Crystal; Space group; Functional; V/N [Å3/atom]
VPd2Cu; P4/mmm; HSE06; 14